Simulation summary

ordered AlP$_{0.5}$As$_{0.5}$ (P3m1, #156), Sn substituting for Al (Sn$_{Al}$) (next to 3 As and 1 P), 1-in-18 replacement / vdW-DF-C09 / calculated largest gap near E$_{F}$: 1.323 eV / calculated E$_{LUMO}$ − E$_{HOMO}$: 0.000 eV
ordered Al$_{0.125}$Ga$_{0.875}$As$_{0.5}$Sb$_{0.5}$ (P3m1, #156) / DFT-LDA / energy relative to the composition-weighted average of Ga$_{2}$AsSb and Al$_{2}$AsSb in their P3m1 forms: 6.516 meV atom⁻¹